DFT results

An O atom (bonded to 2 Ga and 1 Zn; to 2 Ga and 2 Zn without the defect; 3.69 Å from the defect) at interstitial H (charge +1; as a hydroxyl; nearest metals Ga at 2.5 Å, Zn at 2.5 Å, Ga at 2.7 Å, Ga at 3.4 Å and In at 3.4 Å) in a-InGaZnO₄ (cooling rate 270 K/ps) was studied in r2SCAN meta-GGA (remark: such values missed their lab check; a learned potential made the glass), where its ¹⁷O quadrupole coupling constant (C_Q) equals -4.44 MHz and its EFG tensor asymmetry equals 0.88.